Computed values

Q: What does rVV10 give for MoS2Te2W (P-6m2, No. 187)?
A: The Voigt–Reuss–Hill shear modulus is 29.90 GPa, the E_Hill is 74.72 GPa, the C11 is 153.7 GPa, the C12 is 50.43 GPa, the C13 is 13.66 GPa and the C33 is 54.99 GPa.